{"compound": "fluorinated (-111) surface of monoclinic HfO2 with 18.3 F atoms per nm²", "system": "surface Hf atom (bonded to 7 O and F; 5.5 Å below the adsorbate-free surface's top heavy atom) beside intact adsorbed AlEt3, surface coverage 0.76 nm⁻²", "method": "HSE06 ΔSCF on r2SCAN+rVV10 geometries", "remark": "its lab check passed, but had no case like this; the surface is metastable, as it has a lower form; partly dissociated, with a bond stretched by over 18%; a bond of the surface opens; less sure for a transition metal in a compound", "hafnium 4f7/2 core-electron binding energy shift (ΔCEBE) from the same level in the substrate [eV]": 0.07}